Simulation summary

Task: estimate the MACE-MPA-0 (machine-learned potential) result for cubic Ca-La-Pd-Au compound CaLaPdAu (space group F-43m, no. 216).
Answer: lowest zone-center optical phonon frequency (negative if imaginary) 41.06 1/cm

Q: What does r2SCAN+D3(BJ) give for rhombohedral K<sub>3</sub>RbBeSb<sub>2</sub> (potassium rubidium beryllium antimonide) (space group R3m, no. 160)?
A: The lowest zone-center optical phonon frequency (negative if imaginary) is 29.33 1/cm, the average ε<sub>∞</sub> is 4.408 and the direction-averaged n(0) is 2.100.

Task: estimate the PBEsol result for cubic Ca-Y-Cu-Zn compound CaYCuZn (space group F-43m, no. 216).
Answer: lowest zone-center optical phonon frequency (negative if imaginary) 78.47 1/cm, λ 0.374 and electron mean free path at room temperature 6.047 nm

Q: What does r2SCAN give for orthorhombic Nb-Pd compound Nb<sub>2</sub>Pd (space group Fmmm, no. 69) (biaxially strained by +1% in the (100) plane)?
A: The lowest zone-center optical phonon frequency (negative if imaginary) is 74.45 1/cm.

Task: estimate the SOGGA result for tetragonal Ti-Pt-In compound TiPt<sub>2</sub>In (space group P4/mmm, no. 123) (lattice parameters set to ScPt<sub>2</sub>In values).
Answer: lowest zone-center optical phonon frequency (negative if imaginary) 76.64 1/cm

Q: What does r2SCAN give for monoclinic InAl<sub>7</sub>N<sub>5</sub>AsP<sub>2</sub> (space group Pm, no. 6) (uniaxial strain ε = -1% along [010])?
A: The lowest zone-center optical phonon frequency (negative if imaginary) is 80.07 1/cm.

Task: estimate the LDA result for delafossite LaCuO<sub>2</sub> (uniaxial strain ε = +2% along [11-20]).
Answer: lowest zone-center optical phonon frequency (negative if imaginary) 116.3 1/cm

Task: estimate the PBEsol result for Sc3InGa2N6 (space group Pmmm).
Answer: lowest zone-center optical phonon frequency (negative if imaginary) -115.3 1/cm

Task: estimate the PBEsol result for Cd2Si2P3Bi (space group C2).
Answer: lowest zone-center optical phonon frequency (negative if imaginary) 42.78 1/cm

Q: What does r2SCAN give for tetragonal Ni-Au-Sn compound NiAuSn (space group I4/mmm, no. 139) (uniaxial strain ε = +0.75% along [100])?
A: The lowest zone-center optical phonon frequency (negative if imaginary) is 57.59 1/cm.

Task: estimate the PBEsol result for SnSi7 (space group Pmm2).
Answer: lowest zone-center optical phonon frequency (negative if imaginary) 74.65 1/cm

Q: What does HISS give for trigonal YSc<sub>3</sub>In<sub>2</sub>N<sub>6</sub> (yttrium scandium indium nitride) (space group P3m1, no. 156) (biaxially strained by +1.5% in the (10-10) plane)?
A: The lowest zone-center optical phonon frequency (negative if imaginary) is 74.44 1/cm.